DFT results

Formula	Space group	Case	Theory	Result
monoclinic VO2F	P21	-	HSE06	theoretical VBM–CBM gap 2.89 eV
rhombohedral VMnTe2	R-3m	element: V	PBEsol+U+V (U and V by linear response)	energy gap at the PBEsol+U+V level 0.48 eV
trigonal Bi2Po	P-3m1	-	r2SCAN	cell volume per atom 37.3 Å³ per atom
tetragonal GaNaGeO4	I-4	-	r²SCAN, of the electrons alone, at long wavelengths	refractive index n 1.658; refractive index anisotropy (Δn) 0.014